crystal & case & functional & remark & passivation energy with atoms taken from or released to O₂ and N₂ molecules, EF at mid-gap of GaN (negative exothermic) [eV] \\
\hline
substitutional O at the N dangling-bond site (two Si neighbours) close to the Si₃N₄/GaN polar-face interfaces & 2.7 Å into the amorphous Si3N4 from interface 1, the Ga face, (0001), of GaN against Si3N4 & HSE06 & one site in one model; not checked against measurements & -4.65 \\